Cs2SiGeH6 (Pm, no. 6)
functional: DFT-r2SCAN
mean Cs-site bond distance (CN = 9): 3.192 Å